BaGe2O5 in Cmce, Ag on Ba's site by the study of a defect (r2SCAN, against HSE06's band edges, with one trapped carrier's self-interaction removed) -> defect's formation energy in mid-gap, under the growth that favours it 1.43 eV
Al2HfGe(110) in #139 by r2SCAN meta-GGA -> surface energy 1.29 J/m2
Hf3GeO8 in P-43m, carriers: electrons by HSE06 hybrid DFT -> electron mass in HSE06, in the lightest direction 1.60 mₑ, electron mass in HSE06, in the heaviest direction 1.60 mₑ, assured density-of-states mass of the electrons in HSE06 2.45 mₑ, complexity factor of the electrons in HSE06 1.9, assured complexity factor of the electrons in HSE06 1.9, least vertical distance from the electrons' band to the next, near its edge, in HSE06 0.00 eV
BaSr9Be4Ti2N12 in P21/m by r2SCAN meta-GGA -> bulk modulus 88 GPa